Calculated properties

The initial uptake of MoCl5 after the inhibitor butanal (100 Pa; a full layer wherever it stays) on adsorbate-free Mo(110) paired with AlN(0001) bearing one NH₂ or NH₃ on each surface Al atom in a 3:1 ratio (P_prec = 10 Pa) was studied in transition-state theory on r²SCAN+rVV10 (no better than guessing on published processes) (remark: this method missed its lab check on sticking probabilities; first steps on ideal surfaces, not a film's selectivity; this approach missed its lab check on selectivity; uptake on AlN is rough; uptake on Mo(110) is rough), where its log10 of the uptake rate on Mo(110) over that on AlN (250 °C) equals 2.6.